Computed values

## monoclinic ZnSbTe₂Cl [C2/m]
HSE06 results
mean interatomic distance between zinc and its 6 nearest neighbouring atoms: 2.755 Å

## monoclinic Mg₃ZnW₄O₁₆ [C2]
HSE06 results
mean interatomic distance between zinc and its 6 nearest neighbouring atoms: 2.119 Å
mean interatomic distance between magnesium and its 6 nearest neighbouring atoms: 2.101 Å

## monoclinic Mg₂ZnO₃ [C2/c]
PBEsol results
mean interatomic distance between zinc and its 6 nearest neighbouring atoms: 2.134 Å

## monoclinic Ag₂ZnCoTeO₆ [C2]
r²SCAN results
mean interatomic distance between zinc and its 6 nearest neighbouring atoms: 2.113 Å
mean interatomic distance between cobalt and its 6 nearest neighbouring atoms: 2.106 Å